| Formula | Symmetry | System | Functional | Remark | Substitution energy [eV] |
|---|---|---|---|---|---|
| cubic PtSnS | P213 | arsenic on the sulfur site (As_S), substituted fraction x = 1/8 | GGA-PBE | doubtful: it includes the strain energy of another functional's geometry | 1.04 |
| Na3As-type lithium phosphide | - | cadmium on the lithium site (Cd_Li) (9-fold site), biaxial ε∥ = +2% on (0001), doping level 1/54 | MACE-MPA-0 (machine-learned potential) | - | 0.75 |
| trigonal AlBN2 | P3m1 | magnesium on the aluminum site (Mg_Al) (site 1 of 2), biaxially strained by -2% in the ordered crystal's own (0001) plane, 1 out of 8 | GGA-PBEsol | - | 3.41 |
| ceria (CeO2) | Fm-3m | Nd substituting for Ce, 1 in 8 | GGA-PBE | - | 1.60 |
| monoclinic TaMoPt4Si6 | Pm | arsenic on the silicon site (As_Si) (site 3 of 6), substituted fraction x = 1/12 | GGA-PBE | - | 0.90 |
| zinc-blende indium(III) arsenide | F-43m | gallium on the indium site (Ga_In), substituted fraction x = 1/16 | GGA-PBEsol | doubtful | -0.14 |
| rhombohedral ZnSiCS | R3m | nitrogen on the carbon site (N_C), substituted fraction x = 1/7 | r²SCAN | - | -2.08 |
| monoclinic TiSnS2Se2 | P2/m | aluminum on the tin site (Al_Sn), substituted fraction x = 1/4 | PET-OMat-S (machine-learned potential) | doubtful: it includes the strain energy of another functional's geometry | -1.09 |